- adsorbate-free Ru(0001), surface Ru atom (bonded to 9 Ru, and to W of the adsorbate; level with the adsorbate-free surface's top heavy atom; one of 2 alike) beside the adsorbed product of the step W(CO)5* → W(CO)4* + CO* (earlier: W(CO)6 dissociates at its bond to CO), surface coverage 0.99 nm⁻²: r2SCAN+rVV10 (remark: the product may have lower forms) shortest Ru–Ru bond 2.57 angstrom, longest Ru–Ru bond 2.75 angstrom, substrate–adsorbate bond distance d(Ru–W) 3.28 angstrom